Calculated properties

1. Cl atom elimination from MoCl2(OH) upon gas-phase electron capture to leave the MoCl(OH)⁻ anion: r2SCAN-D4//ωB97X-D3(BJ) (remark: not checked against measurements) thermochemical reaction threshold ΔE(0 K) 2.78 eV
2. vacant O site near the boundary between non-crystalline SiO2 and non-crystalline InGaZnO4 (model 2), d_int = 5.7 Å (in a-SiO2, from interface #2): r2SCAN (remark: one site in one model; shallow levels aren't counted) stable charge state q for any E_F in the a-InGaZnO4 gap 2 e
3. Σ19 (331)[1-10] symmetric tilt grain boundary in fcc Rh: PBEsol + Landauer transport (remark: the same calculation in r2SCAN missed its lab check) RA product 0.453 fΩ m², mean reflection coefficient for electrons 50.7 %, G/A (Landauer) 1.120 ×10¹⁵ S/m²
4. adsorbed Ni(CH2CHCH2)2 + adsorbed H → adsorbed Ni(CH2CHCH2) + adsorbed CH3CHCH2 on Si-terminated NiSi2(111): r2SCAN+rVV10//rev-vdW-DF2 (remark: the same calculation in rev-vdW-DF2 missed its lab check; the saddle is only one stage's, and another may be higher; DFT didn't follow the whole path) activation energy E_a (reference: reactants adsorbed separately) 0.81 eV
5. GaEt3 adsorbed on bare monoclinic HfO2(-111), adsorbed as the whole molecule, 0.76 per square nanometre: ωB97M-V//r2SCAN+rVV10 (remark: not checked against measurements) energy of adsorption, negative when adsorption is favorable -1.96 eV
6. fluorinated ZnO(10-10) in the wurtzite structure, 11.9×10¹⁴ F/cm², ligand transfer F* + HCl → Cl* + HF, which hands Cl to a top Zn atom (originally bonded to 4 F and 1 O), A = 1.34 nm² per surface cell: RPBE//r2SCAN+rVV10 (remark: r2SCAN+rVV10 missed its lab check on barriers; the surface is metastable, as it has a lower form) activation energy from the adsorbed state 0.16 eV, transition state energy with respect to the separated reactants 0.41 eV, transition-state energy relative to the adsorbed products 0.25 eV
7. Y-doped wurtzite AlN with Y on 16.7% of cation sites, ε = +3% (biaxial), (0001) film, Al40Y8N48 SQS supercell, collective wurtzite-to-wurtzite inversion via the layered-hexagonal geometry: LDA (remark: not checked against measurements) polarization reversal barrier 183.6 meV per formula unit, energy difference between the reversed and initial states at fixed dopant positions 2.1 meV per formula unit
8. copper [#225], exchange of a solute Ni atom with a neighboring Cu vacancy, d = 2.53 Å, Δ(x, y, z) = (0, 0.5, 0.5) in fractional coordinates: RPBE (remark: not checked against measurements) migration energy E_m 0.89 eV
9. polar orthorhombic (Pca21) HfO2 with Ce on 6.25% of the cation sites, biaxially strained (-1%) (001) film, one Hf30Ce2O64 special quasi-random supercell, monodomain state, direction 1 the long axis and direction 3 the polar axis, with P measured from fluorite: r2SCAN (remark: not checked against measurements) second-order elastic constant C44 96 GPa, second-order elastic constant C55 94 GPa, second-order elastic constant C66 138 GPa
10. amorphous In-Zn-O with In:Zn = 1:1, In atom (neighbours O at 2.11, 2.16, 2.26, 2.30 and 2.38 Å; H at 1.86 Å; nearest metal Zn at 3.18 Å; 1.86 Å from the defect) at an O vacancy holding one H (charge +1; as H on metal; the missing O was bonded to 4 In; nearest metals In at 2.1 Å, In at 2.2 Å, In at 2.8 Å, Zn at 3.2 Å and In at 3.2 Å): HSE06 ΔSCF on r2SCAN geometries (remark: not checked against measurements; a learned potential made the glass; includes a lasting rearrangement of the glass; without the cell's charged background, about 0.2 eV higher per unit of positive charge) ΔE_B(In 3d) with respect to the pristine-film In average -0.16 eV
11. clean molybdenum (110) surface, ordered monolayer of the amine C10H6F17N (R-NH2 → RNH2*, R = 1H,1H,2H,2H-perfluorodecyl), 1-molecule cell, 3.58 molecules/nm²: r2SCAN+rVV10 on rev-vdW-DF2 geometries (remark: not checked against measurements) ΔE_rxn per molecule (vs uncoated surface + gas, negative if favourable) -2.02 eV, work function of the bare surface 4.76 eV
12. polar orthorhombic (Pca21) ZrO2, (011) film at -1% biaxial strain, single domain, axis 1 the long one and 3 along the polarization as counted from fluorite: r2SCAN (remark: not checked against measurements) e33 piezoelectric coefficient -1.47 C/m², e31 piezoelectric coefficient -1.49 C/m², e32 piezoelectric coefficient -1.76 C/m², e15 piezoelectric coefficient -0.19 C/m², e24 piezoelectric coefficient 0.79 C/m²